CdZrSi$_2$O$_7$ [C2] | HSE06 | a-axis lattice constant: 6.812 angstrom | b: 8.639 angstrom | lattice constant c: 4.738 angstrom | crystallographic density D$_x$: 4.541 g/cm^3 | mean NN distance: 1.719 angstrom | ∠(a, c) of the conventional cell: 102.8 °
Co$_3$CuMg$_2$ [P3m1], at 4.5 GPa | PET-OMat-S (machine-learned potential) | average volume per atom: 13 Å³ per atom
Au$_3$Ag$_4$Zn$_2$In$_3$ [P3m1] | HSE06 | average volume per atom: 19 Å³ per atom
C20H18 [C2], at 4.5 GPa | HSE06+D3(BJ) | calculated band gap E$_g$: 3.6 eV
TlCu$_3$Se$_2$ [C2/m], +3% biaxial strain parallel to (001) | optB88-vdW | calculated minimum direct band gap: 0.237 eV
Pd$_3$PtNi$_6$ [Cm], Cm ordering, 41% unlike pairs | HISS (remark: doubtful: it includes the strain energy of another functional's geometry) | energy difference ΔE with respect to the Pm arrangement having 54% dissimilar-atom pairs: -11.57 meV atom⁻¹
rhombohedral KNbO$_3$ [R3m], shear strain of +2.25% between the [11$\bar{2}$0] and [1$\bar{1}$00] directions | HSE06 (remark: doubtful) | direction-averaged hole mass m$_h$ (harmonic mean): 1.473 mₑ
Mg$_3$VIr$_4$ [R$\bar{3}$m] | PBEsol | average volume per atom: 14 Å³ per atom